First-principles data

TiSTe, neutral Ti vacancy in a sheet, under +3% of biaxial strain in its plane, 36-atom cell by r2SCAN+D3(BJ)-ATM (remark: doubtful) → E<sub>vac</sub> − E<sub>CBM</sub> 5.34 eV
Cd<sub>5</sub>STe<sub>4</sub> (#160), (11-20)-oriented surface, 4.6 Å thick by GGA-PBE → E<sub>vac</sub> − E<sub>CBM</sub> 3.56 eV
wurtzite ZnTe, (11-20)-oriented surface, 8.7 Å thick by HSEsol → E<sub>vac</sub> − E<sub>CBM</sub> 3.19 eV [measured: ZnTe (F-43m): electron affinity = 3.5 eV (approximate value)]
Cd3SSeTe (Imm2), (010) surface plane, 8.9 Å thick film by revTPSS → E<sub>vac</sub> − E<sub>CBM</sub> 4.16 eV
AlGaInAs<sub>3</sub> (#156), (11-20)-oriented surface, 6.2 Å thick by GGA-PBEsol → E<sub>vac</sub> − E<sub>CBM</sub> 4.83 eV
Ti<sub>4</sub>S<sub>2</sub>Te<sub>5</sub>Se, 2D sheet by LDA (remark: doubtful) → E<sub>vac</sub> − E<sub>CBM</sub> 4.98 eV
WSSe (Pm), sheet, 2 layers by PBE+D3(BJ) (remark: doubtful) → E<sub>vac</sub> − E<sub>CBM</sub> 3.72 eV
Al2S3 (R-3c), (10-11) surface, 5.0 Å film by GGA-PBE → E<sub>vac</sub> − E<sub>CBM</sub> 4.25 eV
Ga<sub>2</sub>SbBi (#160), (11-20)-oriented surface, 6.7 Å thick by r²SCAN → E<sub>vac</sub> − E<sub>CBM</sub> 4.42 eV
Mg<sub>3</sub>HgS<sub>2</sub>Se<sub>2</sub> (#156), (11-20)-oriented surface, 6.2 Å thick by LDA → E<sub>vac</sub> − E<sub>CBM</sub> 3.70 eV
TlI (#63), 2D sheet, 1 monolayer by HSE06@PBE → E<sub>vac</sub> − E<sub>CBM</sub> 2.29 eV [measured: TlI (Cmcm): electron affinity = 3 eV]
orthorhombic ZnGeN<sub>2</sub> (#33), (100)-oriented surface, 13.6 Å thick by GGA-PBEsol → E<sub>vac</sub> − E<sub>CBM</sub> 4.42 eV
CdKSb (#129), (100)-oriented surface, 4.8 Å thick by GGA-PBEsol → E<sub>vac</sub> − E<sub>CBM</sub> 2.40 eV
In<sub>3</sub>P<sub>2</sub>As (#156), (11-20)-oriented surface, 8.5 Å thick by HSE06@PBE → E<sub>vac</sub> − E<sub>CBM</sub> 3.88 eV
HfSiC<sub>2</sub> (#160), (11-20)-oriented surface, 9.9 Å thick by GGA-PBE → E<sub>vac</sub> − E<sub>CBM</sub> 2.94 eV
Al<sub>2</sub>GaInP<sub>4</sub> (#8), (010)-oriented surface, 9.8 Å thick by GGA-PBEsol → E<sub>vac</sub> − E<sub>CBM</sub> 4.54 eV
rhombohedral BN, 2D sheet, N = 3 layers by r²SCAN (remark: doubtful) → E<sub>vac</sub> − E<sub>CBM</sub> 1.26 eV [measured: BN (cubic, F-43m): electron affinity = -0.3 eV]
AlGaN<sub>2</sub> (#160), (11-20)-oriented surface, 7.8 Å thick by GGA-PBEsol → E<sub>vac</sub> − E<sub>CBM</sub> 3.77 eV
Sn<sub>2</sub>CdTe<sub>3</sub> (#164), (10-10)-oriented surface, 15.5 Å thick by WC → E<sub>vac</sub> − E<sub>CBM</sub> 4.20 eV
2H-GaAs, (10-10)-oriented surface, 13.9 Å thick by HSE06@PBE → E<sub>vac</sub> − E<sub>CBM</sub> 3.75 eV [measured: GaAs (F-43m): electron affinity = 4.07 eV (p-type)]
GaInS<sub>3</sub> (#161), (11-20)-oriented surface, 12.7 Å thick by r²SCAN (remark: doubtful: the cells may differ in a second way, such as a distortion that only some of them made, so their differences needn't come from the stated change) → E<sub>vac</sub> − E<sub>CBM</sub> 5.10 eV
GeSSe, Se<sub>S</sub>[0] in a sheet, periodic cell with 48 atoms by r²SCAN (remark: doubtful) → E<sub>vac</sub> − E<sub>CBM</sub> 5.94 eV
AlIn<sub>2</sub>N<sub>3</sub> (#44), (010)-oriented surface, 20.3 Å thick by revTPSS → E<sub>vac</sub> − E<sub>CBM</sub> 4.51 eV
In<sub>2</sub>SeS (#8), 2D sheet, N = 2 layers by r2SCAN+D3(BJ) → E<sub>vac</sub> − E<sub>CBM</sub> 3.72 eV